Computed values

- 4H-carborundum (P63mc), Cl-Si pair (ClC–SiC), 4H polytype, charge +2, spin 1/2, on the hexagonal site of C and the quasi-cubic site of C, about Cs symmetry, nucleus: Si with 4 C at 1.88 to 1.89 Å and 1 Si at 2.64 Å, 2.64 Å from the atom with the most spin, mean of 2 alike: HSE (remark: the isotropic part lacks core polarization) A_iso(²⁹Si) -31.3 MHz, ²⁹Si dipolar hyperfine coupling T (A∥ = a_iso + 2T) -0.75 MHz